Computed values

## amorphous SiO2 with 4.1 F per nm², etch step (*O)2SiF2 + FNO(g) → (*O)SiF3 + *ONO (FNO breaking the Si-O back bond), at the Si that starts bonded to F at 1.56, F at 1.58, O at 1.60 and O at 1.61 Å, whose 1.61 Å bond breaks, 1.45 nm² cell
HSE06-D3(BJ)//r²SCAN+rVV10 with a ωB97M-V cluster correction results
remark: r2SCAN+rVV10 missed its lab check on barriers; a lower path may exist; one patch of a glass that a learned potential made; one site of one small amorphous model; the surface is metastable, as it has a lower form
reaction barrier measured from the adsorbed initial state: 0.42 eV
transition state energy ETS referenced to the free reactants: 0.16 eV
reverse barrier height: 0.23 eV
overall energy barrier (largest rise from any state to a later one): 0.42 eV

## H at an interstitial site in amorphous In-Ga oxide (In:Ga = 1:5 at. ratio), independent structural model 2 with 180 atoms
DD-PBE0 + transition-state theory with r²SCAN prefactors results
remark: a learned potential made the glass; the activation energy is too high, to judge by measurements
log10 of the defect diffusion coefficient in cm²/s at 100 °C, with the Fermi level at the CBM and trapping at charge -1: -28.6
log10 of the defect diffusion coefficient in cm²/s at 200 °C, with the Fermi level at the CBM and trapping at charge -1: -23.0
log10 of the defect diffusion coefficient in cm²/s at 300 °C, with the Fermi level at the CBM and trapping at charge -1: -19.4
log10 of the defect diffusion coefficient in cm²/s at 400 °C, with the Fermi level at the CBM and trapping at charge -1: -16.8